{"formula": "Si at the Σ5 (310)[001] symmetric tilt grain boundary in fcc Ir", "case": "substituting for Ir 1.8 Å from the boundary plane, one solute atom per 0.94 nm²", "xc": "r2SCAN", "remark": "this method missed its lab check", "segregation energy relative to a substitutional site in bulk Ir (negative = favorable segregation) [eV]": -0.89}
{"formula": "Cu at the Ir(111)/β-Si₃N₄(0001) coincidence interface", "case": "one solute atom per 1.60 nm², with Si₃N₄ strained 3.2% and 3.2% to fit a 25:3 surface-cell match at 30° rotation", "xc": "RPBE", "remark": "not checked against measurements; an idealized interface, with no sites tried inside the Si3N4", "E_seg at the most favorable segregation site, relative to a substitutional site in bulk Ir (negative if bound) [eV]": -0.79}
{"formula": "S at the Ir(111)/α-Al₂O₃(0001) coincidence interface with Al-terminated α-Al₂O₃", "case": "solute occupying the most open Ir site, one per 0.77 nm², surface cells matched 3:1, rotated by 30°, Al₂O₃ strained -1.1% and -1.1%", "xc": "r2SCAN", "remark": "not checked against measurements; an idealized interface, with no sites tried inside the Al2O3; the cell's two interfaces act on each other across the thin layer", "segregation energy relative to a substitutional site in bulk Ir (negative = favorable segregation) [eV]": -1.48}
{"formula": "Al segregant at the Ti-terminated Ir(111)/TiN(111) coincidence interface", "case": "substituting at the Ir site of greatest compression, areal density one solute per 1.02 nm², 16:13 cell matching, rotation angle 13.9°, TiN in-plane strains of 0.8% and 0.8%", "xc": "r2SCAN", "remark": "not checked against measurements; an idealized interface, with no sites tried inside the TiN", "segregation energy relative to a substitutional site in bulk Ir (negative = favorable segregation) [eV]": 0.07}
{"formula": "Ir(111)/Si-terminated 3C-SiC(111) coincidence interface containing Al", "case": "substituting at the Ir site of greatest compression, areal density one solute per 0.77 nm², 4:3 cell matching, rotation angle 30°, SiC in-plane strains of 1.9% and 1.9%", "xc": "r2SCAN", "remark": "not checked against measurements; an idealized interface, with no sites tried inside the SiC", "segregation energy relative to a substitutional site in bulk Ir (negative = favorable segregation) [eV]": -0.01}
{"formula": "interfacial O in the Ir(111)/N-TaN(0001) coincidence interface (N-terminated TaN, WC structure type)", "case": "one solute atom per 1.02 nm², with TaN strained 2.7% and 2.7% to fit a 16:13 surface-cell match at 13.9° rotation", "xc": "PBEsol", "remark": "not checked against measurements; an idealized interface, with no sites tried inside the TaN", "E_seg at the most favorable segregation site, relative to a substitutional site in bulk Ir (negative if bound) [eV]": -2.41}
{"formula": "Th at the Ir(111)/α-quartz SiO₂(0001) coincidence interface with O-terminated SiO₂", "case": "one solute atom per 0.83 nm², with SiO₂ strained -0.4% and -0.4% to fit a 13:4 surface-cell match at 13.9° rotation", "xc": "PBEsol", "remark": "not checked against measurements; an idealized interface, with no sites tried inside the SiO2; the partner has distorted", "E_seg at the most favorable segregation site, relative to a substitutional site in bulk Ir (negative if bound) [eV]": -7.49}
{"formula": "O at the Ir(111)/bilayer graphene coincidence interface", "case": "one solute in every 0.83 nm², 13:16 surface cells coincident, 13.9° twist, graphene lattice strained by -0.5% and -0.5%", "xc": "r2SCAN+rVV10", "remark": "not checked against measurements; an idealized interface, with no sites tried inside the graphene", "E_seg at the most favorable segregation site, relative to a substitutional site in bulk Ir (negative if bound) [eV]": -3.70}
{"formula": "Th impurity at the coincidence-matched Ir(111)/Ta(110) (bcc) heterointerface", "case": "substituting on the most open Ir site, one solute atom per 0.77 nm², matched at 6:5 surface cells, rotated by 19.5°, Ta strained by 0.8% and -1.3%", "xc": "r2SCAN", "remark": "not checked against measurements; an idealized interface, with no sites tried inside the Ta", "segregation energy relative to a substitutional site in bulk Ir (negative = favorable segregation) [eV]": 0.54}
{"formula": "Th at the coherent Ir(111)/Ru(0001) interface", "case": "one solute atom per 0.77 nm², with Ru strained 0.5% and 0.5% to fit a 1:1 surface-cell match at 0° rotation", "xc": "RPBE", "remark": "not checked against measurements; an idealized interface, with no sites tried inside the Ru", "E_seg at the most favorable segregation site, relative to a substitutional site in bulk Ir (negative if bound) [eV]": 0.01}
{"formula": "O segregated to the coincidence interface between Ir(111) and Ti(0001)", "case": "one solute atom per 1.02 nm², with Ti strained 2.7% and 2.7% to fit a 16:13 surface-cell match at 13.9° rotation", "xc": "RPBE", "remark": "not checked against measurements; an idealized interface, with no sites tried inside the Ti; the interface's composition is only metastable; a lower structure may exist; a lower, rearranged form isn't counted", "E_seg at the most favorable segregation site, relative to a substitutional site in bulk Ir (negative if bound) [eV]": -6.29}